DFT results

## gaseous MoCp2Br⁺, singlet, cation of: bromobis(cyclopentadienyl)molybdenum
B2GP-PLYP-D3(BJ)//ωB97X-D3(BJ) results
remark: a ground state's spin is unsure
singlet-to-triplet electronic energy change: 0.22 eV

## gaseous MeOCH2CH2OMe, name: 1,2-dimethoxyethane
ωB97M-V//ωB97X-D3(BJ) results
energy change on structural relaxation of the cation after vertical ionization: -0.96 eV

## an O vacancy with added 2 H near the interface of amorphous SiO2 on amorphous InGaZnO4 (model 2), 5.7 Å into the amorphous SiO2 from interface 1
hybrid DFT (HSE06) results
remark: one site in one model; the passivant doesn't stay bonded at the defect
net spin magnetic moment in charge state +2: 0.00 Bohr magnetons

## beta-Ga2O3 in C2/m, Ni on Ga's site, charge -1, spin 1, on the Ga site with 6 O at a mean 2.00 Å, about Cs symmetry, nucleus: O with 2 Ga at 1.80 to 1.90 Å and 1 Ni at 2.03 Å, 2.03 Å from the atom with the most spin, mean of 2 alike
hybrid DFT (HSE06) results
a_iso(¹⁷O): -22.9 MHz
¹⁷O anisotropic hfi parameter (A∥ − a)/2: -4.53 MHz
¹⁷O quadrupole coupling constant: 4.64 MHz
EFG asymmetry parameter η: 0.89
net spin within the atom's Voronoi cell: 0.042 electrons
N_s↑ − N_s↓ in the atom's PAW sphere: 0.005 electrons

## polar o-ZrO2 with 6.25% of the cations replaced by Sr, placed by filling adjacent cation planes normal to its b axis in turn, and 3.12% of the O sites vacant for compensation, fully relaxed Zr30Sr2O62 supercell
DFT (r2SCAN) results
remark: not checked against measurements
unit-cell edge length a: 5.309 Å
lattice constant b: 5.080 Å
c-axis length: 5.146 Å

## an N vacancy near the interface of Si3N4 on the polar faces of GaN, 1.4 Å into the GaN from interface 1, the Ga face, (0001), of GaN against Si3N4, at a site bonded to 4 Ga
hybrid DFT (HSE06) results
remark: one site in one model; this method missed its lab check
ε_vert(0→-1) − E_VBM(GaN): 3.88 eV
E_rel (q: 0 → -1, after the vertical transition): 0.68 eV
ε_vert(-1→0) − E_VBM(GaN): 2.41 eV
E_rel (q: -1 → 0, after the vertical transition): 0.79 eV
total mass-weighted displacement, 0/-1: 3.2 amu^½ Å

## IGZO in P2/m, zirconium incorporated on the gallium sublattice (Zr(Ga)), Ga/Zn row ordering, q = +1
DFT (r2SCAN) results
remark: such values missed their lab check
initial-state ΔE_B(O 1s) w.r.t. perfect crystal (avg. of 2 atoms at r = 2.0 Å from defect center, lower-valued of 2 site types at this r): 0.45 eV
initial-state ΔE_B(O 1s) w.r.t. perfect crystal (avg. of 2 atoms at r = 2.0 Å from defect center, higher-valued of 2 site types at this r): 0.52 eV
initial-state O 1s core-level shift ΔE_B with respect to the perfect crystal for the atom at 2.2 Å from the defect centre: 0.72 eV

## hydrogenated amorphous silicon (a-Si:H) containing 10% hydrogen (H12Si108 supercell), one Ar atom, at the diffusion bottleneck of one model cell, within a ring of 12 silicon atoms, centred 1.52 Å from the nearest atom of the undistorted glass, with a closest contact of 2.39 Å between Ar and H
PBE0-D3(BJ) on r²SCAN+rVV10 geometries results
remark: not checked against measurements; a learned potential made the glass; bonds of the glass change
permeation barrier (highest point on the lowest-barrier path through the glass, relative to the free gas): 4.59 eV
diffusion energy barrier ΔE_diff (top of the easiest pathway through the glass, with the lowest-energy site as zero): 4.73 eV

## attack of aqueous HF on Si(GeH3)F2–H (molecular model of SiGe) with Si–H bond rupture, explicit solvation by 3 further H2O, 1 mol dm⁻³ etchant, by an associative mechanism
LC-ωPBE-D3(BJ)/SMD//B3LYP-D4 results
remark: this method missed its lab check; in ωB97M-V/SMD it lies below a neighboring minimum, so is no barrier from that side
activation free energy ΔG‡ from the isolated reactants to TS1 at 25 °C (H transfer with formation of the Si-F bond): 26.2 kJ mol⁻¹

## cuprite cuprous oxide, carbon incorporated on the oxygen sublattice (C(O))
hybrid DFT (HSE06) results
zero-phonon line for electron capture in charge state 0: 1.16 eV
lattice relaxation energy for electron capture by the 0 charge state: 0.11 eV
average phonon energy for electron capture in charge state 0: 34 meV
classical nonradiative multiphonon (NMP) barrier for electron capture in charge state 0: 2.61 eV
emission peak energy for radiative electron capture in charge state 0: 1.06 eV
PL band width W(300 K) for electron capture by the 0 state: 0.19 eV

## Si–N bond cleavage in the silicon nitride cluster model Si(OH)3-NHSiH3 by HF with H3PO4 in aqueous solution, 3 additional explicit water molecules, 1 M preassociated etchant, associative pathway
r²SCAN-D4/SMD//B3LYP-D4 results
remark: this method missed its lab check
free energy of the pre-reaction complex with respect to the isolated reactants at 25 °C: 17.0 kJ mol⁻¹
relative Gibbs energy of TS1 (Si-F formation, 25 °C, separated reactants taken as zero): 34.6 kJ mol⁻¹
ΔG of the adduct intermediate with respect to the separate reactants at 25 °C: -14.0 kJ mol⁻¹
relative free energy of the product complex (PC) at 25 °C, with the sum of the isolated reactants set to zero: -58.8 kJ mol⁻¹

## extra Ga atom in amorphous SiOₓ with x = 1.5, q = +1 e, averaged over the simulation cells
DFT (r2SCAN) results
remark: the glass is a bond-switching model
total magnetisation at the diffusion saddle point: 0 Bohr magnetons
minimum Ga–neighbour separation at the saddle point of the migration path: 2.20 Å
strain energy of the glass at the transition state of migration: 0.58 eV

## indium gallium oxide (amorphous, 3 In per 1 Ga), In atom (with a share of the trapped electrons; neighbours O at 2.08, 2.22, 2.26 and 2.29 Å; nearest metal In at 2.88 Å; 1.91 Å from the defect) at an O vacancy (charge 0; the missing O was bonded to 3 In and 1 Ga; nearest metals In at 1.9 Å, In at 2.2 Å, In at 2.5 Å, Ga at 3.1 Å and Ga at 3.5 Å)
LAK ΔSCF on r²SCAN geometries results
remark: not checked against measurements; a learned potential made the glass; it may ionize in a larger cell; includes a lasting rearrangement of the glass
ΔBE(In 3d) relative to the In mean in the defect-free film: -0.57 eV

## gas-phase ion-pair formation e⁻ + RuCpH → RuH⁺ + Cp⁻ + e⁻
B2GP-PLYP-D3(BJ)//ωB97X-D3(BJ) results
remark: not checked against measurements; a ground state's spin is unsure
thermochemical reaction threshold ΔE(0 K): 10.43 eV

## fluorinated bixbyite In2O3(111), with 3.4 bridging F per nm², 1.78 nm² cell
HSE06//r²SCAN+rVV10 results
energy of the slab's highest occupied electronic state, with the vacuum level at zero: -7.94 eV
absolute conduction band edge energy of the slab (vacuum scale): -5.20 eV

## gas-phase reaction IrI3 + NH3 → IrI2(NH2) + HI
transition-state theory on r²SCAN-D4//PBE0-D3(BJ) results
remark: not checked against measurements; the saddle lies below the separated products; a ground state's spin is unsure; the products need a change of spin; the barrier from the reactants' complex may be much higher
log10 of the effective first-order rate constant in s⁻¹ for 100 Pa of coreactant at 200 °C: -3.3
log10 of the effective first-order rate constant in s⁻¹ for 100 Pa of coreactant at 300 °C: -2.3
log10 of the effective first-order rate constant in s⁻¹ for 100 Pa of coreactant at 400 °C: -1.5

## gaseous BMe3(OH2), name: aquatrimethylboron
ωB97X-D3(BJ) results
Hirshfeld partial charge on boron: 0.11 e
q_Hirshfeld per Me ligand: -0.13 e
Hirshfeld charge on the aqua ligand: 0.26 e

## B2 nickel monoaluminide in Pm-3m, cell and coordinates from the r²SCAN meta-GGA
LAK + Boltzmann transport with a constant mean free path results
remark: not checked against measurements
orbital MR (B ⊥ I, Bλ = 100 T nm, three-axis average): 0.50 %
orbital MR (B ⊥ I, Bλ = 1000 T nm, three-axis average): 12 %
longitudinal orbital MR ratio [ρ(B) − ρ(0)]/ρ(0) at Bℓ = 100 T nm, three-axis mean: 0.11 %
longitudinal orbital MR ratio [ρ(B) − ρ(0)]/ρ(0) at Bℓ = 1000 T nm, three-axis mean: 4.8 %

## gas-phase reaction GeF3Cl → GeF2Cl + F
ωB97M-V//PBE0-D3(BJ) results
bond-breaking enthalpy at 298 K: 504.7 kJ mol⁻¹
Gibbs free energy of reaction at 298 K and 1 bar: 459 kJ mol⁻¹
Gibbs free energy of reaction at 500 K and 1 bar: 427 kJ mol⁻¹
Gibbs free energy of reaction at 700 K and 1 bar: 396 kJ mol⁻¹

## H interstitial near the amorphous HfO2/amorphous InGa3Zn2O8 interface, site in a-InGa3Zn2O8 at 1.1 Å from interface no. 1, bound to 1 O in the +1 state and to 2 Zn in the -1 state, Fermi energy at the a-InGa3Zn2O8 valence band edge, vs. H2 molecules
HISS results
remark: one site in one model; not checked against measurements
ΔE_f, charge state +1: -4.25 eV
ΔE_f, charge state -1: 4.81 eV

## titanium disilicide in Fddd, diffusion of interstitial gold, lattice constants ordered as a < b < c
DFT (r2SCAN) results
Q_Bader(Au), lowest-energy state: -2.37 e
magnetic moment of Au in the lowest-energy state: 0.0 Bohr magnetons
ΔV_rel (ground state): 29.4 Å³
shortest Au–Si interatomic distance in the most stable configuration: 2.28 Å
shortest Au–Ti interatomic distance in the most stable configuration: 2.66 Å

## hydrogen-terminated (100) surface of Si0.5Ge0.5 (2×1 reconstruction, one H per dimer atom), reaction Si-H* + AlMe3 → Si-AlMe2* + CH4 (ligand exchange on a hydrogen-ended surface), periodic surface cell, 1.22 nm²
transition-state theory on ωB97M-V//r²SCAN+rVV10 results
remark: not checked against measurements; one random arrangement of the alloy
log10 k_ads→TS (k in s⁻¹) at 300 °C: 1.4
log10 k_ads→TS (k in s⁻¹) at 400 °C: 3.0

## the gas-phase dissociative ionization e⁻ + Rh(iPr-amd) → Rh⁺ + iPr-amd + 2 e⁻, iPr-amd: N,N'-diisopropylacetamidinato
PBE0-D3(BJ)//ωB97X-D3(BJ) results
remark: not checked against measurements; a ground state's spin is unsure; an atom's spin-orbit lowering may be too small
thermochemical reaction threshold ΔE(0 K): 10.42 eV

## polar orthorhombic (Pca21) HfO2 with Al on 6.25% of the cation sites and compensating vacancies on 1.56% of the O sites, (111) film, +1% biaxial strain, Hf30Al2O63 SQS cell, homogeneous polarization switching via the tetragonal phase
r²SCAN+rVV10 results
remark: not checked against measurements; the tetragonal structure is distorted
ΔE_sw (switching barrier): 60.3 meV per formula unit
energy of the polarization-reversed state with respect to the starting state, for a fixed dopant arrangement: 40.9 meV per formula unit
spontaneous polarization P_s (half the switched charge along c): 42.1 μC/cm²
spontaneous polarization along the film normal: 24.3 μC/cm²

## gas-phase dissociation MoCpH(CO) → MoCp(CO) + H
r²SCAN-D4//ωB97X-D3(BJ) results
remark: not checked against measurements; a ground state's spin is unsure
BDE(0 K): 2.68 eV

## bare (0001) face of ruthenium, tricarbonyl(1,3-cyclohexadiene)ruthenium adsorbed on a full inhibitor layer of bis(dimethylamino)dimethylsilane (bound by SiMe2(NMe2)2 → SiC6H17N2* + ½ H2; 1.9 per nm²), 1.57 nm² surface unit cell, gas-phase pressure of 10 Pa
transition-state theory on rev-vdW-DF2//r²SCAN+rVV10 results
remark: not checked against measurements; it binds more strongly between the inhibitors; with estimated vibrations
log10 of the equilibrium fractional coverage by the intact molecule at 250 °C, ignoring reactions: -10.3

## α-cristobalite SiO2(101) with 4.9 single silanols per nm², C atom (in C8H23HfN4; bonded to 3 H and C; one of 2 alike) of the adsorbed product of the step O-Hf(NEtMe)3* + Me2NNH2 → O-Hf(NEtMe)2(NHNMe2)* + HNEtMe (earlier: Hf(NEtMe)4 binds at O-H and loses NEtMe as HNEtMe), coverage 0.61 per nm²
PBEsol ΔSCF on r²SCAN+rVV10 geometries results
remark: not checked against measurements; the product may have lower forms
C 1s core-level shift vs. C bound to 3 H and another C in gas-phase TEMAH: -0.45 eV

## adsorbate-free Mo (110) facet, surface Mo atom (bonded to H and 10 Mo; level with the adsorbate-free surface's top heavy atom) beside reacted Ta(NMe2)5 (split into C8H24N4Ta (on Mo) and C2H6N (on Mo)), surface concentration Γ = 0.89 nm⁻²
RPBE ΔSCF on r²SCAN+rVV10 geometries results
remark: its lab check passed, but had no case like this; other products may be lower
Mo 3d5/2 BE (vs. E_F, one-point calibration to experiment): 227.60 eV
XPS chemical shift of Mo 3d5/2 from the substrate component: -0.30 eV

## adsorbate-free W (110) facet, surface W atom (bonded to 10 W, and to 3 C of the adsorbate; 0.1 Å above the adsorbate-free surface's top heavy atom) beside intact adsorbed acetylacetone (enol), surface concentration Γ = 0.88 nm⁻²
r²SCAN+rVV10 results
smallest bonded W–W distance: 2.71 Å
d_max(W–W): 3.26 Å
shortest W–C bond length to the adsorbate: 2.20 Å
max. W-C bond length (substrate-adsorbate): 2.53 Å

## ScCl2(SH) → ScCl(SH) + Cl (gas phase)
ωB97M-V//ωB97X-D3(BJ) results
remark: not checked against measurements
BDE(0 K): 5.12 eV

## amorphous HfO2 with 6.7 OH groups/nm²
HSE06 ΔSCF on r²SCAN+rVV10 geometries results
remark: its lab check passed, but had no case like this; one small patch, and a learned potential made the glass; its calibration, in a metal, may not carry over
BE(Hf 4f7/2) relative to E_vac for interior atoms ~6 Å beneath the surface (single-line experimental calibration): 20.50 eV

## CaAuBi in P63mc, r2SCAN structure
DFT (r2SCAN) results
remark: without dispersion, so weakly bound layers or chains may lie too far apart; its Fermi surface is small, so slight doping could change this greatly
G/A (ballistic) across (0001): 0.0303 ×10¹⁵ S/m²
G/A (ballistic) across (10-10): 0.0476 ×10¹⁵ S/m²
G/A (ballistic) across (11-20): 0.0474 ×10¹⁵ S/m²
G/A (ballistic) across (10-11): 0.0442 ×10¹⁵ S/m²